DFT results

| Compound | Symmetry | Method | 3d-projected local density of states at the Fermi level per eV per vanadium atom | 3d-projected local density of states at the Fermi level per eV per iron atom | 5d-projected local density of states at the Fermi level per eV per platinum atom |
|---|---|---|---|---|---|
| Pt6Fe5V | No. 65 | r2SCAN | 0.66 | 0.65 | 0.20 |